First-principles data

Compound & Space group & System & Theory & Remark & Result \\
\hline
Hf$_5$Zr$_3$S$_4$ (hafnium zirconium sulfide) & Cm & - & r2SCAN & - & formation energy per atom -1.2 eV atom⁻¹ \\
Zr8N7 & C2/m & - & r2SCAN & - & density of states N(E) averaged over approximately E$_F$ ± 0.4 eV 0.316 states/eV per atom \\
La-Zn-Ga compound La$_4$Zn$_3$Ga & R$\bar{3}$m & - & r2SCAN+SOC & - & calculated band-gap energy 0.0 eV \\
Pb4S3Se & P-1 & neutral Pb vacancy (next to 4 S and 2 Se), 32-atom cell & r2SCAN & - & calculated widest band gap in the vicinity of the Fermi level 0.905 eV; calculated energy separation between the highest filled and lowest empty states 0.000 eV \\
Fe-Pt-Pd-Ni compound FePtPdNi & Amm2 & neutral missing Ni atom (site 1 of 2), 32-atom cell, μ$_i$ = μ$_i$(pure element) & PBEsol & - & formation energy E$_f$ 1.6 eV \\
Ta2Mo3S10 & - & neutral S-on-Mo antisite (site 3 of 3) in a sheet, 30-atom cell, from the pure elements & MACE-MPA-0 (machine-learned potential) & - & formation energy E$_f$ 4.7 eV \\
K2H2VOF5 & C2/c & neutral O vacancy, 44-atom cell & HSE06 & - & mean radial displacement of the defect's first coordination shell (positive outward) -0.637 Å; largest atomic shift in the host crystal 0.660 Å \\
V$_2$Sn$_2$S$_5$Se$_3$ & Pm & Cl substituting for Se (site 2 of 3), 1/6 substitution & HSE06+D3(BJ) & - & net magnetic moment of the simulation cell (spin only) 5 Bohr magnetons; largest atomic spin magnetic moment 1.560 Bohr magnetons \\
HfZrVSe$_6$ (hafnium zirconium vanadium selenide) & R3 & - & PBEsol & doubtful & density of states N(E) averaged over approximately E$_F$ ± 0.4 eV 0.467 states/eV per atom \\
Mg-Y-Pd-Al compound MgY$_2$Pd$_3$Al$_4$ & P$\bar{4}$m2 & neutral missing Y atom, 40-atom cell, μ$_i$ = μ$_i$(pure element) & PBEsol & - & formation energy E$_f$ 3.7 eV \\
ReTe2 & - & neutral Te vacancy (site 3 of 4) in a sheet, 36-atom cell, Te-rich & r2SCAN+SOC & doubtful: it includes the strain energy of another functional's geometry & formation energy E$_f$ 2.3 eV \\
Zn$_4$Se$_3$Te & I$\bar{4}$2m & - & r2SCAN & - & lattice parameter a 5.779 Å; unit-cell parameter c 11.55 Å \\
Y$_2$Sc$_5$GaN$_8$ (yttrium scandium gallium nitride) & C222 & neutral N interstitial, 32-atom cell, μ$_i$ = μ$_i$(pure element) & r2SCAN+D3(BJ) & - & formation energy E$_f$ 1.5 eV \\
Mg-Y-Zn compound Mg$_8$YZn$_4$ & I4/mmm & Li substituting for Mg (14-fold site), 1/32 substitution & r2SCAN & doubtful & ΔE$_{sub}$ -0.1 eV \\
PdAgF$_4$ (palladium silver fluoride) & C2/c & Cl substituting for F (2-fold site), 1/16 substitution & LDA & - & density of states N(E) averaged over approximately E$_F$ ± 0.4 eV 0.520 states/eV per atom \\
La$_2$NiO$_4$ (lanthanum nickel oxide) & Cmce & - & HSE06 & doubtful: the run may have ended in a false, metastable or unconverged electronic or spin state & net magnetic moment μ 0.1 μ_B/atom \\
IrRh2NiAl4 & R-3m & (10-10) surface, 4.8 Å film & HISS & doubtful: it includes the strain energy of another functional's geometry & surface energy per unit area 2.3 J m⁻² \\
Ni$_2$Zr$_2$Ge$_3$ (nickel zirconium germanide) & P2$_1$/m & Au substituting for Ni, 1/8 substitution & HSE06 & - & density of states N(E) averaged over approximately E$_F$ ± 0.4 eV 0.307 states/eV per atom \\
Ca$_2$IrB (calcium iridium boride) & R3m & neutral missing Ir atom, 28-site supercell & mBEEF & - & density of states N(E) averaged over approximately E$_F$ ± 0.4 eV 0.571 states/eV per atom \\
Ti$_2$WCo$_3$Ge$_3$ (titanium tungsten cobalt germanide) & Amm2 & (010)-oriented surface, 15.7 Å thick film & PBEsol & - & calculated band-gap energy 0.0 eV \\
ScAgSnS$_3$ (scandium silver tin sulfide) & Cmcm & (010)-oriented surface, 20.5 Å thick film & HISS & - & calculated min. direct gap 2.275 eV \\
Ru-Rh-Co compound RuRhCo & I4mm & neutral missing Ru atom, 27-atom cell, μ$_i$ = μ$_i$(pure element) & PET-OMat-S (machine-learned potential) & - & formation energy E$_f$ 1.8 eV \\
Ag$_2$MoBr$_6$ (silver molybdenum bromide) & - & neutral missing Ag atom in a sheet, 36-site supercell & PBEsol & - & density of states N(E) averaged over approximately E$_F$ ± 0.4 eV 0.510 states/eV per atom; spin polarization around the Fermi energy 72.19 %; net magnetic moment of the simulation cell (spin only) 7 Bohr magnetons; largest atomic spin magnetic moment 1.808 Bohr magnetons \\
B2 TiCo & Pm$\bar{3}$m & Ag substituting for Ti, 1/16 substitution & r2SCAN & - & lattice parameter a 2.986 Å; ⟨d⟩ from the doped site to its 8 NNs 2.694 Å; change in cell volume per atom -0.187 % \\
Fe$_4$GaGe$_3$ (iron gallium germanide) & R3 & neutral B in an interstitial position, 32-atom cell, μ$_i$ = μ$_i$(pure element) & PBEsol & - & formation energy E$_f$ 1.6 eV \\
Zr$_3$AlN (zirconium aluminum nitride) & Cmcm & (110)-oriented surface, 12.8 Å thick film & WC & - & work function Φ 2.7 eV \\
V-Zn-Ga compound VZnGa$_2$ & - & (100) film, ca. 9 Å thick, outermost vanadium exchanged for niobium & HSE06 & doubtful & work function Φ 4.4 eV \\
Mg-Au-Al compound MgAu$_8$Al$_2$ & C2/m & (110)-oriented surface, 7.7 Å thick film & HSE06 & doubtful: it includes the strain energy of another functional's geometry & surface energy per unit area 1.1 J m⁻² \\
CaMnGe$_2$O$_7$ & C2 & F substituting for O (site 2 of 4), 1/21 substitution & r2SCAN+rVV10 & - & net magnetic moment of the simulation cell (spin only) 10 Bohr magnetons; largest atomic spin magnetic moment 3.387 Bohr magnetons \\
Ca-In-Sn compound Ca$_3$In$_{12}$Sn & P4/mmm & Mg substituting for In (site 3 of 5), 1/24 substitution & optB88-vdW & doubtful: it includes the strain energy of another functional's geometry & ΔE$_{sub}$ 0.2 eV \\
CoRh$_2$Se$_2$S$_2$ & Imma & - & PBEsol & - & volume per atom 17 Å³ per atom \\
Cs$_2$SrMnBr$_6$ (cesium strontium manganese bromide) & P$\bar{3}$m1 & - & LDA & - & largest atomic spin magnetic moment 4.260 Bohr magnetons \\